DFT results

Within r²SCAN, Mg₄V₂O₉ (space group P3̄c1, No. 165) (at a temperature of 300 K) is found to have a third-order anharmonic force in classically sampled thermal configurations as a percent of the harmonic force of 15, a percentage of the inverse lifetime of heat-carrying phonons due to four-phonon collisions of 13 and an off-diagonal contribution to lattice thermal conductivity in percent of 18.